First-principles data

zinc-blende GaP [F-43m], vacancy of Ga next to a vacancy of P, charge -3, spin 1/2, about Cs symmetry, nucleus: P with 4 Ga at 2.34 to 2.42 Å, 5.77 Å from the atom with the most spin, mean of 2 alike | HSE (remark: the isotropic part lacks core polarization) | ³¹P isotropic hyperfine interaction a_iso: 124 MHz | dipolar ³¹P hyperfine coupling T (A∥ = A_iso + 2T): 9.91 MHz
hexagonal wurtzite GaN with compensating cation and N vacancies at sublattice site fractions of 2.08% and 2.08% respectively, fully relaxed Ga₄₇N₄₇ supercell, single-domain | r2SCAN+rVV10 | stiffness tensor element c11: 332 GPa | stiffness tensor element c12: 126 GPa | stiffness tensor element c13: 91 GPa | stiffness tensor element c33: 364 GPa | stiffness tensor element c44: 87 GPa
In-Ga-O in the amorphous phase (In:Ga at. ratio 1:5), Ga atom (bonded to 4 O; to 5 O without the defect; 2.26 Å from the defect) at an O vacancy (charge 0; the missing O was bonded to 3 Ga; nearest metals Ga at 1.5 Å, Ga at 1.6 Å, Ga at 2.3 Å, In at 3.1 Å and Ga at 3.4 Å) | r²SCAN (remark: not checked against measurements; a learned potential made the glass; with the core hole its sign may differ) | Ga 1s binding energy shift in the initial-state approximation, relative to the Ga mean in the pristine film: 0.93 eV | initial-state Ga 1s core-level shift (CLS) from the same atom's binding energy in the pristine structure: 0.46 eV
monoclinic hafnium oxide, Zr replacing Hf complexed with a H interstitial (Zr_Hf–Hᵢ), charge -1, atom: Zr with 1 H at 1.98 Å and 7 O at 2.07 to 2.35 Å, part of the defect | PBEsol ΔSCF on r2SCAN geometries (remark: such values missed their lab check, which had only other elements) | Zr 3d XPS chemical shift vs. Zr on the Hf site (q = 0): -0.60 eV
4H-SiC [P63mc], Zn on Si's site, 4H polytype, charge 0, spin 1, on the hexagonal site of Si, about Cs symmetry, nucleus: C with 4 Si at 1.89 to 1.90 Å, 5.43 Å from the atom with the most spin, mean of 2 alike | HSE | smallest-magnitude principal component of the carbon-13 HFC tensor: 0.67 MHz | ¹³C hyperfine principal value A2 (intermediate in magnitude): 0.78 MHz | principal ¹³C hyperfine coupling constant of largest magnitude: 13.4 MHz | core polarisation term of the ¹³C isotropic HFCC: -4.74 MHz
Lu-doped wurtzite GaN with Lu on 16.7% of cation sites, (0001) thin film under -1% biaxial strain, one quasirandom Ga₄₀Lu₈N₄₈ supercell, monodomain state | r2SCAN+rVV10 (remark: not checked against measurements) | stiffness tensor element c11: 314 GPa | stiffness tensor element c12: 147 GPa | stiffness tensor element c13: 120 GPa | stiffness tensor element c33: 316 GPa | stiffness tensor element c44: 77 GPa
the reaction Al(CH3CH(CH2)CH3)2(EtCp)* → Al(CH3CH(CH2)CH3)2* + (EtCp)* on Al/Co-terminated CoAl(110) | harmonic transition-state theory on r2SCAN+rVV10//rev-vdW-DF2 (remark: the same calculation in rev-vdW-DF2 missed its lab check on barriers; the program warned about an electronic state; the slab's lower magnetic state isn't used) | log10 k_fwd (s⁻¹) at 200 °C: 5.5 | log10 k_fwd (s⁻¹) at 300 °C: 6.9 | log10 k_fwd (s⁻¹) at 400 °C: 7.9
α-quartz SiO2 [P3221], B on Si's site next to interstitial Cu, charge +1, spin 1/2, about C1 symmetry, nucleus: O with 2 Si at 1.68 to 1.69 Å and 1 Cu at 1.93 Å, 1.93 Å from the atom with the most spin | HSE | ¹⁷O A-tensor eigenvalue of smallest magnitude: -9.22 MHz | intermediate-magnitude principal value of the ¹⁷O hyperfine tensor: -9.48 MHz | ¹⁷O principal hyperfine coupling constant (largest in magnitude): -28.2 MHz | A_iso^core(¹⁷O): 4.12 MHz